We ran r2SCAN+rVV10 on a surface O atom (bonded to Mo of the adsorbate; 0.6 Å above the adsorbate-free surface's top heavy atom) beside intact adsorbed MoF6 on hydroxylated wurtzite ZnO(0001) (5.6 bridging OH/nm²) (adsorbed at an areal density of 0.92/nm²) (remark: the slab has an unscreened polarization field; partly dissociated, with a bond stretched by over 18%; a bond of the surface opens) and found that its O–Mo(ads) bond length is 1.71 Å.